Computed values

Within LDA, In$_2$Al$_5$GaTeSe$_3$S$_4$ [Cm] (remark: doubtful: it includes the strain energy of another functional's geometry) is found to have an In$_2$Al$_5$GaTe$_4$S$_4$–In$_2$Al$_5$GaSe$_4$S$_4$ mixing energy (Cm endmembers as reference) of 0.307 meV/atom.
Within PBEsol+D3(BJ), In$_2$Al$_5$GaTe$_2$Se$_2$S$_4$ [Cm] (remark: doubtful: it includes the strain energy of another functional's geometry) is found to have an In$_2$Al$_5$GaTe$_4$S$_4$–In$_2$Al$_5$GaSe$_4$S$_4$ mixing energy (Cm endmembers as reference) of 0.941 meV/atom.